Calculated properties

[PBEsol] Ag2Al in C2/c: electron-phonon coupling strength λ = 0.330, electron mean free path λ (300 K) = 15.57 nm
[PBEsol] TiP-type ZrAs in P63/mmc, +3.6% shear strain between [11-20] and [0001]: electron-phonon coupling strength λ = 0.214, electron mean free path λ (300 K) = 9.289 nm
[r2SCAN] RuB in Immm: electron-phonon coupling strength λ = 0.235, electron mean free path λ (300 K) = 17.11 nm
[r2SCAN] SrCa3Rh in Pm-3m: electron-phonon coupling strength λ = 0.190, electron mean free path λ (300 K) = 12.31 nm
[r2SCAN] HfIn6 in Fm-3m: electron-phonon coupling strength λ = 0.935, electron mean free path λ (300 K) = 4.532 nm
[r2SCAN] ZrTaSi in Fmmm: electron-phonon coupling strength λ = 0.366, electron mean free path λ (300 K) = 5.789 nm
[r2SCAN] Co4HfTaSi4 in Cmmm: electron-phonon coupling strength λ = 0.227, electron mean free path λ (300 K) = 9.948 nm
[r2SCAN] BaSrMg in F-43m (remark: doubtful: two programs disagree under PBEsol): electron-phonon coupling strength λ = 0.579